Simulation summary

Within DFT (r2SCAN), the AgLaO8Se2(0 1 0) surface (P-1) (O termination above O and AgO) is found to have an occupied surface-state level above the bulk VBM of 0.24 eV and a directionally averaged tensile surface stress of 1.0 N/m.
The (001) surface of Cs2RbCo(CN)6 (P21/c) (ending in half a plane of Cs2N2 over C) was studied in DFT (r2SCAN), where its occupied surface-state level above the bulk VBM equals 0.21 eV and its directionally averaged tensile surface stress equals 0.0 N/m.
The (100) surface of CsOH·2H2O (Pca21) (ending in OH over H and OH) was studied in DFT (r2SCAN), where its occupied surface-state level above the bulk VBM equals 0.41 eV and its directionally averaged tensile surface stress equals -0.1 N/m.
the C7H6CuMo2N4O7(1 0 2) surface (P-1) (O (out of OH) termination above O, O, H (out of OH) and MoC3OH3) was studied in r²SCAN+rVV10, where its occupied surface-state level above the bulk VBM equals 0.15 eV and its directionally averaged tensile surface stress equals -0.2 N/m.
Within DFT (r2SCAN), the BaN2O2Si2(1 0 0) surface (Pbcn) (a half-occupied layer of Ba termination above O) is found to have an occupied surface-state level above the bulk VBM of 0.15 eV and a directionally averaged tensile surface stress of -0.5 N/m.
Within DFT (r2SCAN), the alpha-H2NNa(1 0 1) surface (Fddd) (H termination above Na) is found to have an occupied surface-state level above the bulk VBM of 0.14 eV and a directionally averaged tensile surface stress of 0.0 N/m.
Within r²SCAN+U, the beta-CrO4P(0 1 0) surface (a half-occupied layer of Cr termination above 2 O) is found to have an occupied surface-state level above the bulk VBM of 0.60 eV and a directionally averaged tensile surface stress of -1.0 N/m.
Within r²SCAN+U, the O5PRbV(0 0 1) surface (P2_12_12_1) (O termination above 2 O) is found to have an occupied surface-state level above the bulk VBM of 0.11 eV, an offset of the empty surface band minimum below the bulk CBM of 0.98 eV and a directionally averaged tensile surface stress of -0.2 N/m.
Within DFT (r2SCAN), the O11P4Zn(0 1 -1) surface (P-1) (O (out of 3 O) termination above 2 O (out of 3 O) and O) is found to have an occupied surface-state level above the bulk VBM of 0.92 eV, an offset of the empty surface band minimum below the bulk CBM of 1.46 eV and a directionally averaged tensile surface stress of 0.3 N/m.
the As4Ca3Si2(0 1 0) surface (P2_1/c) (Ca2As termination above As) was studied in DFT (r2SCAN), where its occupied surface-state level above the bulk VBM equals 0.11 eV and its directionally averaged tensile surface stress equals 0.8 N/m.
Within DFT (r2SCAN), the AlGdO3(11-20) surface (R-3c) (2 O termination above O) is found to have an occupied surface-state level above the bulk VBM of 0.32 eV and a directionally averaged tensile surface stress of 2.6 N/m.
The (100) surface of YBiO3 (Pnma) (ending in 2 O over O) was studied in DFT (r2SCAN), where its occupied surface-state level above the bulk VBM equals 0.24 eV, its offset of the empty surface band minimum below the bulk CBM equals 0.43 eV and its directionally averaged tensile surface stress equals 1.0 N/m.
the orthorhombic BiF3(0 1 1) surface (F termination above Bi) was studied in DFT (r2SCAN), where its occupied surface-state level above the bulk VBM equals 0.12 eV and its directionally averaged tensile surface stress equals 0.5 N/m.
Within DFT (r2SCAN), the (100) surface of Ba2V3O9 (P21) (ending in O (out of 3 O) over 2 O (out of 3 O) and V) is found to have an occupied surface-state level above the bulk VBM of 0.19 eV and a directionally averaged tensile surface stress of 0.2 N/m.
Within DFT (r2SCAN), the andalusite-type Al2GeO5(1 1 0) surface (2 O termination above a half-occupied layer of Al2Ge2O2 and O) is found to have an occupied surface-state level above the bulk VBM of 1.70 eV and a directionally averaged tensile surface stress of 1.5 N/m.
Within DFT (r2SCAN), the AgO3Ru(01-12) surface (R-3) (O termination above Ru) is found to have an occupied surface-state level above the bulk VBM of 0.26 eV and a directionally averaged tensile surface stress of 0.0 N/m.